First-principles data

| compound | symmetry | theory | mass per unit volume [g/cm^3] | formation energy with respect to competing phases [meV/atom] | cohesive energy per atom [eV/atom] | DOS at EF [per eV per atom] |
|---|---|---|---|---|---|---|
| tetragonal Cu₄RbSe₃ | #123 | r2SCAN+rVV10 | 6.09 | 13 | 3.63 | 0.37 |
| trigonal Ir₂Ru | #164 | r²SCAN | 19.23 | 23 | 6.87 | 0.89 |